DFT results

## a-InGaZnO4 with OH coverage of 6.9 nm⁻², surface Zn atom (bonded to 3 O, and to N of the adsorbate; 1.2 Å below the adsorbate-free surface's top heavy atom) beside intact adsorbed pyridine, adsorbed at a surface density of 0.86 × 10¹⁴ per cm²
HSE06 ΔSCF on r²SCAN+rVV10 geometries results
remark: its lab check passed, but had no case like this; one small patch, and a learned potential made the glass; the surface is metastable, as it has a lower form; a bond of the surface opens
core-level Zn 2p3/2 binding-energy shift (relative to the substrate's own line): 0.01 eV

## hydroxylated wurtzite ZnO(0001), with 5.6 bridging OH per nm², surface Zn atom (bonded to 4 O, and to O of the adsorbate; 1.1 Å below the adsorbate-free surface's top heavy atom) beside intact adsorbed MoO2Cl2, coverage 0.92 per nm²
r²SCAN ΔSCF on r²SCAN+rVV10 geometries results
remark: its lab check passed, but had no case like this; the slab has an unscreened polarization field; partly dissociated, with a bond stretched by over 18%; the slab's own field lowers the top's lines by roughly 0.2 eV against the substrate's; a bond of the surface opens
core-level Zn 2p3/2 binding-energy shift (relative to the substrate's own line): 0.10 eV
initial-state part of the Zn 2p3/2 shift (relative to the substrate's own line): -0.13 eV